First-principles data

Crystal  Symmetry  Method  Density of states N(E) averaged over approximately EF ± 0.4 eV [states/eV per atom]  Energy difference ΔE with respect to the I4/mmm ordered configuration [meV per atom]
Ir2Ni  #63  PBEsol  1.221  -10.97